[r2SCAN] SrPbBr (R-3m) (remark: doubtful: it relaxed to a cell whose proportions differ from the given one's by over 8%): atomic volume = 35.7 Å^3/atom
[r2SCAN+SOC] Ta₄W₂TiAl (P4/mmm), superlattice period 1 + 1: atomic volume = 17.0 Å^3/atom
[PBEsol] Al2SeS (Cmmm), 1 + 1 superlattice: atomic volume = 18.5 Å^3/atom
[PBEsol] Ba₂Sr₂SeSTe₂ (Pmm2), superlattice period 1 + 1: atomic volume = 35.0 Å^3/atom